rhombohedral Ga2Al3N5 in R3m, neutral nitrogen vacancy (site 1 of 5), 40-atom simulation cell
functional: r2SCAN+D3(BJ)
remark: doubtful
net spin moment of the cell: 0.125 μB
largest spin moment on one atom: 0.008 μB

SnGeO4 in I41md, (110) surface, 9.2 Å film
functional: HISS
remark: doubtful: it includes the strain energy of another functional's geometry
surface energy: 1.2 J/m2

tetragonal Tl2CdSiTe4 in I-42m
functional: r²SCAN
volume: 33 Å³/atom

rhombohedral MgLu2TiO6 in R-3, (11-20) facet, 5.4 Å thick layer
functional: r²SCAN
surface energy: 1.2 J/m2

tetragonal InGa3 in I4/mmm, (100) facet, 4.1 Å thick layer
functional: optB88-vdW
remark: doubtful
work function: 3.9 eV

RuPt2Au in R-3m, (11-20) surface, 8.3 Å film
functional: SOGGA
remark: doubtful: it includes the strain energy of another functional's geometry
surface energy: 2.4 J/m2

Gd3GaO in C222, Cd substituting for Ga, 1 in 6
functional: r²SCAN
density of states within about 0.4 eV of the Fermi level: 0.509 states/eV per atom
spin polarisation near the Fermi level: 0.86 %
net spin moment of the cell: 0.236 μB
largest spin moment on one atom: 7.101 μB

cubic BaFeO3 in Pm-3m, cobalt at the iron position, doped with 12.5% cobalt
functional: BEEF-vdW
density of states within about 0.4 eV of the Fermi level: 0.289 states/eV per atom
net spin moment of the cell: 28.13 μB
largest spin moment on one atom: 2.975 μB

monoclinic CuMn2Sn2 in P2/c, antimony at the tin position (6-fold site), site fraction 1/12
functional: r²SCAN
lattice constant a: 4.323 Å
lattice constant b: 7.617 Å
lattice constant c: 5.400 Å
mean distance from the doped site to its 6 nearest neighbours: 2.697 Å
change in volume per atom: 0.067 %

Sc2HfN3 in P-3m1, P substituting for N (next to 3 Hf and 3 Sc), 1 in 12
functional: r²SCAN
density of states within about 0.4 eV of the Fermi level: 0.181 states/eV per atom

rhombohedral Ta5NbN3 in R3, antimony at the tantalum position (site 3 of 3), site fraction 1/20
functional: HSE06
density of states within about 0.4 eV of the Fermi level: 0.361 states/eV per atom

cubic ScAuZnAl in F-43m, (110) facet, 6.8 Å thick layer
functional: MGGAC
density of states within about 0.2 eV of the Fermi level: 0.509 states/eV per atom